Calculated properties

r2SCAN+rVV10 predicts that a regular Si-O bond in the near-interface region of SiO₂ on the (001) surface of Si₀.₇₅Ge₀.₂₅ strained to Si (0.6 Å into the Si0.75Ge0.25 from interface 1, total charge 0, reaction: Si-O + HF → Si-F + H-O) (remark: one path at one site in one model; not checked against measurements) has an energy of the initial state relative to the neutral site alone and HF in the gas of -0.22 eV, an energy of the transition state relative to the neutral site alone and HF in the gas of 0.83 eV and an energy of the final state relative to the neutral site alone and HF in the gas of 0.48 eV.
HISS gives an unbroken Si-O bond near the SiO₂-on-Si(001) interface (0.7 Å into the amorphous SiO2 from interface 1, total charge 0, reaction: among the atoms of Si-O + HF, a step that breaks F-H and forms Si-F and O-H) (remark: one path at one site in one model; the reactants have a lower arrangement; not checked against measurements) an energy of the initial state relative to the neutral site alone and HF in the gas of 0.12 eV.